Calculated properties

Calculations on the ZrO₂(001) (tetragonal zirconia structure)/Pt(001) interface with r2SCAN+rVV10 yield an interface spacing of 1.81 Å.
Calculations on TiN(001) on MgTiO3(10−14) (ilmenite structure) with r2SCAN+rVV10 yield an interface spacing of 1.88 Å.
With r2SCAN+rVV10, we obtain for CuAu(101) on Pb-ended PbTiO3(100) (tetragonal perovskite structure) an interface spacing of 2.58 Å.
With r2SCAN+rVV10, we obtain for Pt3Sn(111) on La2O3(0001) (A-type sesquioxide structure) an interface spacing of 2.17 Å.
Calculations on the HfO₂(101) (tetragonal zirconia structure)/Ag(111) interface with r2SCAN+rVV10 yield an interface spacing of 2.44 Å.
Calculations on the NaF(001) (rock salt type)/Ag(001) interface with r2SCAN+rVV10 yield an interface spacing of 2.98 Å.
Calculations on the GaN(112̄0) (wurtzite type)/Ru(0001) interface with r2SCAN+rVV10 yield an interface spacing of 1.89 Å.
With r2SCAN+rVV10, we obtain for the Sr-terminated SrZrO₃(101) (orthorhombic perovskite type)/Cu(111) interface an interface spacing of 2.42 Å.